Computed values

According to r2SCAN meta-GGA, interstitial O at the Σ9 (221)[1-10] symmetric tilt grain boundary in diamond-cubic Si (in charge state 0, with 1.33 nm² of boundary area per solute atom) (remark: not checked against measurements) has a segregation energy at the most stable site, relative to an interstitial site in bulk Si (negative = favorable segregation) of -0.51 eV.